{"compound": "m-hafnium(IV) oxide", "system": "point defect Ta_i, charge 0, spin 1/2, about C1 symmetry, nucleus: O with 4 Hf at 2.11 to 2.26 Å, 3.29 Å from the atom with the most spin", "method": "HSE06", "spin-up minus spin-down p occupation in the atom's PAW sphere [electrons]": 0.014}
{"compound": "ordered Hf0.5Zr0.5O2", "space_group": "Pc", "system": "point defect Si_Hf, polar orthorhombic phase, Hf and Zr in alternate (001) planes, charge -1, spin 1/2, about C1 symmetry, nucleus: O with 2 Zr at 2.08 to 2.13 Å and 1 Hf at 2.15 Å, 2.64 Å from the atom with the most spin", "method": "HSE06", "spin-up minus spin-down p occupation in the atom's PAW sphere [electrons]": 0.019}